Crystal; Space group; Functional; Site-resolved magnetic moment (Bi) [μB]; Site-resolved magnetic moment (O) [μB]
Eu4Bi2O; I4/mmm; r2SCAN+rVV10; -0.12; -0.11